Relaxed structures from a DFT study of the reaction SH* → S* + H* (decomposition of an adsorbed fragment; the group's H moves to a surface As atom that is three or more bonds from its site, and its S atom bonds to a surface Al atom that is two bonds from its site) at two bonded surface atoms (Al-SH and As-H) on otherwise clean AlAs(110)

They can include metastable forms, forms that only their symmetry keeps from distorting, and reference structures, such as a clean host or a free molecule. Many lattices were held, and may come from another functional. Learned potentials proposed many of the starting structures, and made any amorphous part.

A slab (30 Al, 30 As, 14 H and 1 S atoms), relaxed in r2SCAN+rVV10 with the first 24 atoms held:
75
Lattice="12.0183 0 0 0 11.331 0 0 0 25" pbc="T T F"
H 0 0.912 6
H 4.006 0.912 6
H 8.012 0.912 6
H 2.003 3.366 6.041
H 6.009 3.366 6.041
H 10.015 3.366 6.041
H 0 6.578 6
H 4.006 6.578 6
H 8.012 6.578 6
H 2.003 9.031 6.041
H 6.009 9.031 6.041
H 10.015 9.031 6.041
Al 0 0 7.29
Al 4.006 0 7.29
Al 8.012 0 7.29
As 2.003 4.249 7.29
As 6.009 4.249 7.29
As 10.015 4.249 7.29
Al 0 5.665 7.29
Al 4.006 5.665 7.29
Al 8.012 5.665 7.29
As 2.003 9.915 7.29
As 6.009 9.915 7.29
As 10.015 9.915 7.29
Al 2.005 2.754 9.25
As 4.008 1.343 9.318
As 12.017 1.344 9.318
As 8.009 1.35 9.312
Al 6.007 2.765 9.267
Al 10.013 2.76 9.266
As 0 7.019 9.309
As 4.008 7.003 9.328
As 8.01 7.008 9.319
Al 2.012 8.425 9.267
Al 6.006 8.423 9.265
Al 10.009 8.424 9.261
As 2.004 4.178 11.254
As 6.007 4.16 11.294
As 10.012 4.163 11.296
Al 4.019 5.597 11.326
Al 8.004 5.591 11.302
Al 12.009 5.59 11.275
As 2.007 9.813 11.303
As 6.018 9.812 11.297
As 10.002 9.821 11.286
Al 4.016 11.236 11.285
Al 12.015 11.232 11.281
Al 8.008 11.259 11.285
Al 2.013 2.709 13.222
As 4.031 1.346 13.29
As 12.008 1.346 13.283
As 8.006 1.381 13.275
As 4.012 6.986 13.338
As 8.001 7.011 13.317
As 12.013 7.058 13.261
Al 6.005 2.82 13.382
Al 10.014 2.783 13.36
Al 2.045 8.445 13.388
Al 5.988 8.445 13.381
Al 9.99 8.457 13.362
Al 11.853 5.255 14.825
Al 0.005 10.818 14.825
Al 4.018 10.823 14.843
Al 8.009 10.862 14.819
Al 7.974 5.158 14.881
As 2.038 4.27 15.138
Al 4.197 5.597 15.37
As 6.012 3.971 15.525
As 9.984 3.974 15.532
As 2.006 9.675 15.518
As 6.029 9.684 15.51
As 10.008 9.682 15.492
H 1.858 3.334 16.309
S 3.992 6.791 17.227
H 4.758 5.933 17.924

A slab (30 Al, 30 As, 14 H and 1 S atoms), relaxed in r2SCAN+rVV10 with the first 24 atoms held:
75
Lattice="12.0183 0 0 0 11.331 0 0 0 25" pbc="T T F"
H 0 0.912 6
H 4.006 0.912 6
H 8.012 0.912 6
H 2.003 3.366 6.041
H 6.009 3.366 6.041
H 10.015 3.366 6.041
H 0 6.578 6
H 4.006 6.578 6
H 8.012 6.578 6
H 2.003 9.031 6.041
H 6.009 9.031 6.041
H 10.015 9.031 6.041
Al 0 0 7.29
Al 4.006 0 7.29
Al 8.012 0 7.29
As 2.003 4.249 7.29
As 6.009 4.249 7.29
As 10.015 4.249 7.29
Al 0 5.665 7.29
Al 4.006 5.665 7.29
Al 8.012 5.665 7.29
As 2.003 9.915 7.29
As 6.009 9.915 7.29
As 10.015 9.915 7.29
As 0.001 1.345 9.317
As 4.009 1.342 9.318
As 8.011 1.349 9.312
Al 2.006 2.755 9.253
Al 6.009 2.764 9.267
Al 10.014 2.76 9.267
As 0.001 7.017 9.31
As 4.009 7.002 9.328
As 8.012 7.008 9.319
Al 2.012 8.423 9.268
Al 6.008 8.422 9.265
Al 10.012 8.423 9.262
As 2.007 4.182 11.257
As 6.011 4.157 11.293
As 10.009 4.163 11.296
Al 4.025 5.597 11.326
Al 8.004 5.593 11.302
Al 12.008 5.589 11.28
As 2.007 9.807 11.307
As 6.018 9.816 11.293
As 10.01 9.821 11.286
Al 0.002 11.235 11.283
Al 4.011 11.234 11.284
Al 8.014 11.256 11.285
Al 2.021 2.715 13.225
As 4.036 1.351 13.283
As 8.006 1.373 13.277
As 12.009 1.36 13.279
As 4.016 6.975 13.342
As 8.005 7.014 13.319
As 0 7.059 13.266
Al 6.012 2.823 13.384
Al 10.011 2.788 13.362
Al 2.053 8.443 13.401
Al 5.985 8.437 13.366
Al 9.994 8.459 13.364
Al 11.858 5.262 14.838
Al 0.006 10.831 14.817
Al 3.999 10.835 14.837
Al 8.02 10.857 14.825
Al 7.977 5.157 14.882
As 2.04 4.264 15.156
Al 4.189 5.587 15.384
As 6.018 3.973 15.526
As 9.99 3.977 15.535
As 1.997 9.685 15.524
As 6.018 9.695 15.488
As 10.017 9.683 15.495
H 1.856 3.314 16.315
H 4.842 7.574 17.045
S 3.842 6.697 17.266

A slab (30 Al, 30 As, 14 H and 1 S atoms), relaxed in r2SCAN+rVV10 with the first 24 atoms held:
75
Lattice="12.0183 0 0 0 11.331 0 0 0 25" pbc="T T F"
H 0 0.912 6
H 4.006 0.912 6
H 8.012 0.912 6
H 2.003 3.366 6.041
H 6.009 3.366 6.041
H 10.015 3.366 6.041
H 0 6.578 6
H 4.006 6.578 6
H 8.012 6.578 6
H 2.003 9.031 6.041
H 6.009 9.031 6.041
H 10.015 9.031 6.041
Al 0 0 7.29
Al 4.006 0 7.29
Al 8.012 0 7.29
As 2.003 4.249 7.29
As 6.009 4.249 7.29
As 10.015 4.249 7.29
Al 0 5.665 7.29
Al 4.006 5.665 7.29
Al 8.012 5.665 7.29
As 2.003 9.915 7.29
As 6.009 9.915 7.29
As 10.015 9.915 7.29
Al 2.005 2.745 9.218
As 4.02 1.346 9.308
As 8.014 1.346 9.334
As 12.009 1.351 9.304
Al 6.015 2.766 9.269
Al 10.012 2.774 9.285
As 4.01 7.01 9.333
As 8.015 6.995 9.316
As 12.016 7.005 9.33
Al 2 8.419 9.262
Al 6.024 8.414 9.262
Al 10.007 8.415 9.257
As 1.999 4.17 11.199
Al 4.057 11.181 11.225
Al 11.962 11.201 11.229
As 6.01 4.201 11.285
As 10.021 4.172 11.326
Al 3.994 5.604 11.337
Al 8.031 5.602 11.312
Al 12.013 5.606 11.338
As 1.996 9.84 11.271
As 6.054 9.782 11.309
As 9.976 9.792 11.293
Al 8.015 11.294 11.347
Al 2.001 2.468 12.952
As 4.096 1.288 13.201
As 11.915 1.308 13.202
Al 5.98 2.843 13.328
As 0.035 6.999 13.35
As 8.019 7.035 13.319
As 8.03 1.465 13.379
As 3.958 7.015 13.355
Al 5.979 8.429 13.413
Al 10.056 8.432 13.383
Al 1.984 8.493 13.36
Al 10.06 2.919 13.475
Al 4.006 10.829 14.803
Al 8.013 10.862 14.844
Al 12.012 10.853 14.804
As 1.973 3.821 14.867
Al 8.196 5.303 14.989
As 5.865 4.45 15.305
Al 0.301 5.544 15.347
Al 3.452 5.657 15.355
As 1.996 9.744 15.497
As 6.011 9.697 15.519
As 10.015 9.692 15.5
As 10.185 4.152 15.642
H 1.976 3.012 16.139
H 6.025 3.428 16.414
S 1.879 6.467 16.748

A slab (30 Al, 30 As, 14 H and 1 S atoms), relaxed in r2SCAN+rVV10 with the first 24 atoms held:
75
Lattice="12.0183 0 0 0 11.331 0 0 0 25" pbc="T T F"
H 0 0.912 6
H 4.006 0.912 6
H 8.012 0.912 6
H 2.003 3.366 6.041
H 6.009 3.366 6.041
H 10.015 3.366 6.041
H 0 6.578 6
H 4.006 6.578 6
H 8.012 6.578 6
H 2.003 9.031 6.041
H 6.009 9.031 6.041
H 10.015 9.031 6.041
Al 0 0 7.29
Al 4.006 0 7.29
Al 8.012 0 7.29
As 2.003 4.249 7.29
As 6.009 4.249 7.29
As 10.015 4.249 7.29
Al 0 5.665 7.29
Al 4.006 5.665 7.29
Al 8.012 5.665 7.29
As 2.003 9.915 7.29
As 6.009 9.915 7.29
As 10.015 9.915 7.29
Al 6.009 2.742 9.241
As 0 1.333 9.33
As 4 1.338 9.327
As 8.017 1.344 9.309
Al 1.997 2.756 9.263
Al 10.021 2.76 9.27
As 0.004 7 9.329
As 3.997 7.021 9.309
As 8.016 7.026 9.302
Al 1.993 8.435 9.278
Al 6.004 8.426 9.262
Al 10.029 8.424 9.259
As 6.017 4.206 11.218
As 1.994 4.171 11.28
As 10.017 4.154 11.296
Al 3.991 5.595 11.278
Al 8.04 5.598 11.265
Al 12.002 5.597 11.332
As 1.999 9.803 11.34
As 6.004 9.82 11.292
As 10.018 9.803 11.295
Al 4 11.243 11.306
Al 8.023 11.227 11.262
Al 12.014 11.252 11.324
As 8.041 1.346 13.236
Al 6.074 2.785 13.192
As 4.026 1.394 13.318
As 11.994 1.39 13.333
Al 1.991 2.787 13.318
As 4.016 6.982 13.292
As 7.983 6.985 13.271
Al 9.986 2.846 13.408
As 11.985 6.958 13.353
Al 1.963 8.391 13.417
Al 6.004 8.436 13.358
Al 10.017 8.416 13.366
Al 4.005 10.825 14.824
Al 8.001 10.844 14.806
Al 12.004 10.822 14.837
Al 4.185 5.266 14.998
Al 7.93 5.317 15.039
As 1.892 4.358 15.262
Al 11.706 5.627 15.435
As 2.001 9.68 15.515
As 6.008 9.67 15.489
As 9.989 9.668 15.488
As 5.701 3.452 15.558
As 9.851 3.983 15.559
H 2.028 3.361 16.391
S 6.122 5.66 16.372
H 11.808 6.559 16.712

A slab (30 Al, 30 As, 14 H and 1 S atoms), relaxed in r2SCAN+rVV10 with the first 24 atoms held:
75
Lattice="12.0183 0 0 0 11.331 0 0 0 25" pbc="T T F"
H 0 0.912 6
H 4.006 0.912 6
H 8.012 0.912 6
H 2.003 3.366 6.041
H 6.009 3.366 6.041
H 10.015 3.366 6.041
H 0 6.578 6
H 4.006 6.578 6
H 8.012 6.578 6
H 2.003 9.031 6.041
H 6.009 9.031 6.041
H 10.015 9.031 6.041
Al 0 0 7.29
Al 4.006 0 7.29
Al 8.012 0 7.29
As 2.003 4.249 7.29
As 6.009 4.249 7.29
As 10.015 4.249 7.29
Al 0 5.665 7.29
Al 4.006 5.665 7.29
Al 8.012 5.665 7.29
As 2.003 9.915 7.29
As 6.009 9.915 7.29
As 10.015 9.915 7.29
Al 2.004 2.745 9.224
As 8.012 1.347 9.331
As 4.021 1.352 9.303
As 12.005 1.352 9.304
Al 6.017 2.777 9.284
Al 10.008 2.776 9.283
As 4.009 7.008 9.328
As 8.013 6.991 9.322
As 12.016 7.008 9.328
Al 2.004 8.419 9.259
Al 6.024 8.414 9.261
Al 10.002 8.414 9.261
As 2.003 4.161 11.217
Al 4.067 11.202 11.229
Al 11.957 11.201 11.229
As 6.012 4.173 11.325
As 10.013 4.172 11.324
Al 4.012 5.59 11.32
Al 8.012 5.601 11.326
Al 12.012 5.59 11.32
As 6.053 9.789 11.3
As 9.971 9.788 11.3
As 2.003 9.86 11.255
Al 8.012 11.299 11.345
Al 2.003 2.46 12.979
As 4.113 1.307 13.204
As 11.912 1.307 13.204
As 0.043 7.028 13.314
As 3.964 7.028 13.314
As 8.012 7.011 13.348
Al 2.003 8.501 13.318
As 8.012 1.459 13.368
Al 5.997 8.424 13.39
Al 10.026 8.423 13.391
Al 5.984 2.904 13.465
Al 10.04 2.904 13.464
Al 4.054 10.853 14.802
Al 8.012 10.873 14.845
Al 11.97 10.852 14.801
As 2.004 3.844 14.889
Al 8.012 5.222 15
Al 0.206 5.477 15.202
Al 3.801 5.478 15.202
As 2.003 9.788 15.441
As 6.021 9.679 15.515
As 10.003 9.679 15.516
As 5.902 4.157 15.605
As 10.122 4.157 15.604
H 2.005 3.012 16.147
H 2.002 7.718 16.551
S 2.002 6.35 16.683
